formula; space group; case; method; remark; result
Ti2TlC; P63/mmc; r2SCAN-relaxed structure; r2SCAN + Boltzmann transport with a constant relaxation time; "this method missed its lab check on Hall coefficients for a constant mean free path; so anisotropic that a polycrystal's value can lie far from the mean"; "295 K ordinary Hall coeff. (low field, B along a, − for electrons, + for holes) 0.355 ×10⁻¹⁰ m³/C; ordinary Hall coefficient R_0 in the low-field limit (T = 295 K, H ∥ c, negative for electrons) 2.26 ×10⁻¹⁰ m³/C; ordinary R_H at 295 K (low-field limit, directional average, negative if electron-like) 0.990 ×10⁻¹⁰ m³/C"
Hf3Ge2; P4/mbm; r2SCAN-relaxed structure; HSE06 + Boltzmann transport with a constant relaxation time; "the same calculation in r2SCAN missed its lab check on Hall coefficients for a constant mean free path; a component's sign depends on the scattering that is assumed"; "295 K ordinary Hall coeff. (low field, B along a, − for electrons, + for holes) -0.091 ×10⁻¹⁰ m³/C; ordinary Hall coefficient R_0 in the low-field limit (T = 295 K, H ∥ c, negative for electrons) 4.74 ×10⁻¹⁰ m³/C; ordinary R_H at 295 K (low-field limit, directional average, negative if electron-like) 1.52 ×10⁻¹⁰ m³/C"
AlB2-type titanium diboride; P6/mmm; r2SCAN-relaxed structure; PBEsol + Boltzmann transport with a constant relaxation time; the same calculation in r2SCAN missed its lab check on Hall coefficients for a constant mean free path; "295 K ordinary Hall coeff. (low field, B along a, − for electrons, + for holes) -32.0 ×10⁻¹⁰ m³/C; ordinary Hall coefficient R_0 in the low-field limit (T = 295 K, H ∥ c, negative for electrons) -21.9 ×10⁻¹⁰ m³/C; ordinary R_H at 295 K (low-field limit, directional average, negative if electron-like) -28.6 ×10⁻¹⁰ m³/C"
MoNiP2; P63/mmc; r2SCAN-relaxed structure; HSE06 + Boltzmann transport with a constant mean free path; "the same calculation in r2SCAN missed its lab check; the mean Hall coefficient's sign depends on the scattering that is assumed"; "295 K ordinary Hall coeff. (low field, B along a, − for electrons, + for holes) 3.37 ×10⁻¹⁰ m³/C; ordinary Hall coefficient R_0 in the low-field limit (T = 295 K, H ∥ c, negative for electrons) -13.1 ×10⁻¹⁰ m³/C; ordinary R_H at 295 K (low-field limit, directional average, negative if electron-like) -2.12 ×10⁻¹⁰ m³/C"
Os3Sn7; Im-3m; r2SCAN structure; PBEsol + Boltzmann transport with a constant relaxation time; the same calculation in r2SCAN missed its lab check on Hall coefficients for a constant mean free path; low-field Hall coefficient R_0 at T = 295 K 10.0 ×10⁻¹⁰ m³/C
NbGa3; I4/mmm; -; r2SCAN + Boltzmann transport with electron-phonon scattering; this method missed its lab check on Hall coefficients for a constant mean free path; "295 K ordinary Hall coeff. (low field, B along a, − for electrons, + for holes) -21.6 ×10⁻¹⁰ m³/C; ordinary Hall coefficient R_0 in the low-field limit (T = 295 K, H ∥ c, negative for electrons) 89.6 ×10⁻¹⁰ m³/C; ordinary R_H at 295 K (low-field limit, directional average, negative if electron-like) 15.5 ×10⁻¹⁰ m³/C; Hall mobility μ_H limited by electron-phonon scattering (T = 295 K, from orientationally averaged quantities) 64 cm² V⁻¹ s⁻¹"
AlB2-type CaGa2; P6/mmm; r2SCAN structure; LAK + Boltzmann transport with a constant relaxation time; "the same calculation in r2SCAN missed its lab check on Hall coefficients for a constant mean free path; the lattice has imaginary phonons at 295 K in one or more functionals; a component's sign depends on the scattering that is assumed"; "295 K ordinary Hall coeff. (low field, B along a, − for electrons, + for holes) -1.34 ×10⁻¹⁰ m³/C; ordinary Hall coefficient R_0 in the low-field limit (T = 295 K, H ∥ c, negative for electrons) 12.9 ×10⁻¹⁰ m³/C; ordinary R_H at 295 K (low-field limit, directional average, negative if electron-like) 3.41 ×10⁻¹⁰ m³/C"
Heusler LiAg2In; Fm-3m; r2SCAN-relaxed structure; LAK + Boltzmann transport with a constant mean free path; the same calculation in r2SCAN missed its lab check; low-field Hall coefficient R_0 at T = 295 K 0.660 ×10⁻¹⁰ m³/C
LiPtAl2; Fm-3m; r2SCAN-relaxed structure; r2SCAN + Boltzmann transport with a constant relaxation time; this method missed its lab check on Hall coefficients for a constant mean free path; low-field Hall coefficient R_0 at T = 295 K 1.79 ×10⁻¹⁰ m³/C
MgPd2; Pnma; relaxed using the r2SCAN functional, b the shortest axis and c the longest; r2SCAN + Boltzmann transport with a constant relaxation time; "this method missed its lab check on Hall coefficients for a constant mean free path; so anisotropic that a polycrystal's value can lie far from the mean"; "295 K ordinary Hall coeff. (low field, B along a, − for electrons, + for holes) -4.71 ×10⁻¹⁰ m³/C; ordinary Hall coefficient R_0 at 295 K in a weak field parallel to b (negative for electron-like carriers) -3.16 ×10⁻¹⁰ m³/C; ordinary Hall coefficient R_0 in the low-field limit (T = 295 K, H ∥ c, negative for electrons) -2.52 ×10⁻¹⁰ m³/C; ordinary R_H at 295 K (low-field limit, directional average, negative if electron-like) -3.46 ×10⁻¹⁰ m³/C"
Rh8Zn5B4; Cmmm; r2SCAN-relaxed structure, c < a < b; LAK + Boltzmann transport with a constant relaxation time; "the same calculation in r2SCAN missed its lab check on Hall coefficients for a constant mean free path; so anisotropic that a polycrystal's value can lie far from the mean"; "295 K ordinary Hall coeff. (low field, B along a, − for electrons, + for holes) 3.78 ×10⁻¹⁰ m³/C; ordinary Hall coefficient R_0 at 295 K in a weak field parallel to b (negative for electron-like carriers) 1.23 ×10⁻¹⁰ m³/C; ordinary Hall coefficient R_0 in the low-field limit (T = 295 K, H ∥ c, negative for electrons) -0.201 ×10⁻¹⁰ m³/C; ordinary R_H at 295 K (low-field limit, directional average, negative if electron-like) 1.60 ×10⁻¹⁰ m³/C"
La3Cu4P4O2; I4/mmm; r2SCAN structure; r2SCAN + spin-orbit coupling + Boltzmann transport with a constant mean free path; "the same calculation in r2SCAN missed its lab check; a component's sign depends on the scattering that is assumed; may not be converged; so anisotropic that a polycrystal's value can lie far from the mean"; "295 K ordinary Hall coeff. (low field, B along a, − for electrons, + for holes) 14.9 ×10⁻¹⁰ m³/C; ordinary Hall coefficient R_0 in the low-field limit (T = 295 K, H ∥ c, negative for electrons) 2.09 ×10⁻¹⁰ m³/C; ordinary R_H at 295 K (low-field limit, directional average, negative if electron-like) 10.7 ×10⁻¹⁰ m³/C"
Sc5Pt9Si7; P-6; r2SCAN-relaxed structure; PBEsol + Boltzmann transport with a constant relaxation time; "the same calculation in r2SCAN missed its lab check on Hall coefficients for a constant mean free path; so anisotropic that a polycrystal's value can lie far from the mean"; "295 K ordinary Hall coeff. (low field, B along a, − for electrons, + for holes) 21.9 ×10⁻¹⁰ m³/C; ordinary Hall coefficient R_0 in the low-field limit (T = 295 K, H ∥ c, negative for electrons) -28.8 ×10⁻¹⁰ m³/C; ordinary R_H at 295 K (low-field limit, directional average, negative if electron-like) 5.00 ×10⁻¹⁰ m³/C"
Pt5Al3; Pbam; r2SCAN-relaxed structure, c < a < b; LAK + Boltzmann transport with a constant relaxation time; the same calculation in r2SCAN missed its lab check on Hall coefficients for a constant mean free path; "295 K ordinary Hall coeff. (low field, B along a, − for electrons, + for holes) -7.51 ×10⁻¹⁰ m³/C; ordinary Hall coefficient R_0 at 295 K in a weak field parallel to b (negative for electron-like carriers) -2.17 ×10⁻¹⁰ m³/C; ordinary Hall coefficient R_0 in the low-field limit (T = 295 K, H ∥ c, negative for electrons) -2.04 ×10⁻¹⁰ m³/C; ordinary R_H at 295 K (low-field limit, directional average, negative if electron-like) -3.90 ×10⁻¹⁰ m³/C"
Li9Al4; C2/m; r2SCAN-relaxed structure, b < c < a; HSE06 + Boltzmann transport with a constant relaxation time; "the same calculation in r2SCAN missed its lab check on Hall coefficients for a constant mean free path; a component's sign depends on the scattering that is assumed"; ordinary R_H at 295 K (low-field limit, directional average, negative if electron-like) -0.235 ×10⁻¹⁰ m³/C
LaRuSi; P4/nmm; r2SCAN-relaxed structure; r2SCAN + Boltzmann transport with a constant relaxation time; "this method missed its lab check on Hall coefficients for a constant mean free path; a component's sign depends on the scattering that is assumed"; "295 K ordinary Hall coeff. (low field, B along a, − for electrons, + for holes) -1.04 ×10⁻¹⁰ m³/C; ordinary Hall coefficient R_0 in the low-field limit (T = 295 K, H ∥ c, negative for electrons) 2.27 ×10⁻¹⁰ m³/C; ordinary R_H at 295 K (low-field limit, directional average, negative if electron-like) 0.065 ×10⁻¹⁰ m³/C"
face-centered cubic aluminum; -; r2SCAN-relaxed structure; LAK + Boltzmann transport with a constant mean free path; the same calculation in r2SCAN missed its lab check; low-field Hall coefficient R_0 at T = 295 K -0.405 ×10⁻¹⁰ m³/C
SrHg2Sn2; C2/m; r2SCAN-relaxed structure, b < c < a; LAK + Boltzmann transport with a constant mean free path; "the same calculation in r2SCAN missed its lab check; a component's sign depends on the scattering that is assumed"; ordinary R_H at 295 K (low-field limit, directional average, negative if electron-like) -2.00 ×10⁻¹⁰ m³/C
CsCl-type LuHg; -; r2SCAN-relaxed structure; r2SCAN + spin-orbit coupling + Boltzmann transport with a constant relaxation time; the same calculation in r2SCAN missed its lab check on Hall coefficients for a constant mean free path; low-field Hall coefficient R_0 at T = 295 K -0.544 ×10⁻¹⁰ m³/C
Y5Pd2In4; Pbam; r2SCAN-relaxed structure, c < a < b; PBEsol + Boltzmann transport with a constant relaxation time; "the same calculation in r2SCAN missed its lab check on Hall coefficients for a constant mean free path; a component's sign depends on the scattering that is assumed; so anisotropic that a polycrystal's value can lie far from the mean"; "295 K ordinary Hall coeff. (low field, B along a, − for electrons, + for holes) -5.55 ×10⁻¹⁰ m³/C; ordinary Hall coefficient R_0 at 295 K in a weak field parallel to b (negative for electron-like carriers) 2.14 ×10⁻¹⁰ m³/C; ordinary Hall coefficient R_0 in the low-field limit (T = 295 K, H ∥ c, negative for electrons) 4.47 ×10⁻¹⁰ m³/C; ordinary R_H at 295 K (low-field limit, directional average, negative if electron-like) 0.356 ×10⁻¹⁰ m³/C"
Pt2Sn3; P63/mmc; r2SCAN-relaxed structure; r2SCAN + spin-orbit coupling + Boltzmann transport with a constant relaxation time; "the same calculation in r2SCAN missed its lab check on Hall coefficients for a constant mean free path; so anisotropic that a polycrystal's value can lie far from the mean"; "295 K ordinary Hall coeff. (low field, B along a, − for electrons, + for holes) 2.64 ×10⁻¹⁰ m³/C; ordinary Hall coefficient R_0 in the low-field limit (T = 295 K, H ∥ c, negative for electrons) 0.924 ×10⁻¹⁰ m³/C; ordinary R_H at 295 K (low-field limit, directional average, negative if electron-like) 2.07 ×10⁻¹⁰ m³/C"
Lu3Ir3Ga8; Immm; r2SCAN-optimized geometry with lattice parameters a < b < c; HSE06 + Boltzmann transport with a constant mean free path; "the same calculation in r2SCAN missed its lab check; the mean Hall coefficient's sign depends on the scattering that is assumed; so anisotropic that a polycrystal's value can lie far from the mean"; "295 K ordinary Hall coeff. (low field, B along a, − for electrons, + for holes) -3.11 ×10⁻¹⁰ m³/C; ordinary Hall coefficient R_0 at 295 K in a weak field parallel to b (negative for electron-like carriers) 3.83 ×10⁻¹⁰ m³/C; ordinary Hall coefficient R_0 in the low-field limit (T = 295 K, H ∥ c, negative for electrons) 1.04 ×10⁻¹⁰ m³/C; ordinary R_H at 295 K (low-field limit, directional average, negative if electron-like) 0.587 ×10⁻¹⁰ m³/C"
pyrite-type copper disulfide; -; r2SCAN-relaxed structure; HSE06 + Boltzmann transport with a constant mean free path; the same calculation in r2SCAN missed its lab check; low-field Hall coefficient R_0 at T = 295 K 1.95 ×10⁻¹⁰ m³/C
A15 Nb3Si; Pm-3n; r2SCAN-relaxed structure; PBEsol + Boltzmann transport with a constant relaxation time; "the same calculation in r2SCAN missed its lab check on Hall coefficients for a constant mean free path; the lattice has imaginary phonons at 295 K in one or more functionals"; low-field Hall coefficient R_0 at T = 295 K 1.16 ×10⁻¹⁰ m³/C
KHg2; Imma; r2SCAN-optimized geometry with lattice parameters a < b < c; LAK + Boltzmann transport with a constant relaxation time; the same calculation in r2SCAN missed its lab check on Hall coefficients for a constant mean free path; "295 K ordinary Hall coeff. (low field, B along a, − for electrons, + for holes) -4.09 ×10⁻¹⁰ m³/C; ordinary Hall coefficient R_0 at 295 K in a weak field parallel to b (negative for electron-like carriers) -4.84 ×10⁻¹⁰ m³/C; ordinary Hall coefficient R_0 in the low-field limit (T = 295 K, H ∥ c, negative for electrons) -2.62 ×10⁻¹⁰ m³/C; ordinary R_H at 295 K (low-field limit, directional average, negative if electron-like) -3.85 ×10⁻¹⁰ m³/C"
orthorhombic SrNbO3; -; DFT-r2SCAN optimised structure, a_0 < c_0 < b_0; PBEsol + Boltzmann transport with a constant relaxation time; the same calculation in r2SCAN missed its lab check on Hall coefficients for a constant mean free path; "295 K ordinary Hall coeff. (low field, B along a, − for electrons, + for holes) -3.02 ×10⁻¹⁰ m³/C; ordinary Hall coefficient R_0 at 295 K in a weak field parallel to b (negative for electron-like carriers) -2.92 ×10⁻¹⁰ m³/C; ordinary Hall coefficient R_0 in the low-field limit (T = 295 K, H ∥ c, negative for electrons) -2.98 ×10⁻¹⁰ m³/C; ordinary R_H at 295 K (low-field limit, directional average, negative if electron-like) -2.97 ×10⁻¹⁰ m³/C"
PdPb2; I4/mcm; r2SCAN-relaxed structure; LAK + Boltzmann transport with a constant relaxation time; "the same calculation in r2SCAN missed its lab check on Hall coefficients for a constant mean free path; a component's sign depends on the scattering that is assumed"; "295 K ordinary Hall coeff. (low field, B along a, − for electrons, + for holes) -0.050 ×10⁻¹⁰ m³/C; ordinary Hall coefficient R_0 in the low-field limit (T = 295 K, H ∥ c, negative for electrons) -2.41 ×10⁻¹⁰ m³/C; ordinary R_H at 295 K (low-field limit, directional average, negative if electron-like) -0.837 ×10⁻¹⁰ m³/C"
ScAg4; I4/m; r2SCAN-relaxed structure; LAK + Boltzmann transport with a constant relaxation time; "the same calculation in r2SCAN missed its lab check on Hall coefficients for a constant mean free path; a component's sign depends on the scattering that is assumed"; "295 K ordinary Hall coeff. (low field, B along a, − for electrons, + for holes) 1.11 ×10⁻¹⁰ m³/C; ordinary Hall coefficient R_0 in the low-field limit (T = 295 K, H ∥ c, negative for electrons) -0.742 ×10⁻¹⁰ m³/C; ordinary R_H at 295 K (low-field limit, directional average, negative if electron-like) 0.495 ×10⁻¹⁰ m³/C"
Sr3Hg2; P4/mbm; r2SCAN structure; PBEsol + Boltzmann transport with a constant mean free path; "the same calculation in r2SCAN missed its lab check; a lower, magnetic state may exist; the mean Hall coefficient's sign depends on the scattering that is assumed"; "295 K ordinary Hall coeff. (low field, B along a, − for electrons, + for holes) -3.71 ×10⁻¹⁰ m³/C; ordinary Hall coefficient R_0 in the low-field limit (T = 295 K, H ∥ c, negative for electrons) 5.12 ×10⁻¹⁰ m³/C; ordinary R_H at 295 K (low-field limit, directional average, negative if electron-like) -0.766 ×10⁻¹⁰ m³/C"
Sc5Sn3; P63/mcm; r2SCAN structure; HSE06 + Boltzmann transport with a constant mean free path; "the same calculation in r2SCAN missed its lab check; a component's sign depends on the scattering that is assumed"; "295 K ordinary Hall coeff. (low field, B along a, − for electrons, + for holes) -4.62 ×10⁻¹⁰ m³/C; ordinary Hall coefficient R_0 in the low-field limit (T = 295 K, H ∥ c, negative for electrons) -3.16 ×10⁻¹⁰ m³/C; ordinary R_H at 295 K (low-field limit, directional average, negative if electron-like) -4.13 ×10⁻¹⁰ m³/C"
LaRh3Si2; Imma; r2SCAN-relaxed structure, c < a < b; LAK + Boltzmann transport with a constant mean free path; "the same calculation in r2SCAN missed its lab check; so anisotropic that a polycrystal's value can lie far from the mean"; "295 K ordinary Hall coeff. (low field, B along a, − for electrons, + for holes) 6.66 ×10⁻¹⁰ m³/C; ordinary Hall coefficient R_0 at 295 K in a weak field parallel to b (negative for electron-like carriers) 28.8 ×10⁻¹⁰ m³/C; ordinary Hall coefficient R_0 in the low-field limit (T = 295 K, H ∥ c, negative for electrons) 29.0 ×10⁻¹⁰ m³/C; ordinary R_H at 295 K (low-field limit, directional average, negative if electron-like) 21.5 ×10⁻¹⁰ m³/C"
Ta5B6; Cmmm; r2SCAN structure, axes a < c < b; LAK + Boltzmann transport with a constant mean free path; the same calculation in r2SCAN missed its lab check; "295 K ordinary Hall coeff. (low field, B along a, − for electrons, + for holes) -5.28 ×10⁻¹⁰ m³/C; ordinary Hall coefficient R_0 at 295 K in a weak field parallel to b (negative for electron-like carriers) -2.74 ×10⁻¹⁰ m³/C; ordinary Hall coefficient R_0 in the low-field limit (T = 295 K, H ∥ c, negative for electrons) -0.579 ×10⁻¹⁰ m³/C; ordinary R_H at 295 K (low-field limit, directional average, negative if electron-like) -2.87 ×10⁻¹⁰ m³/C"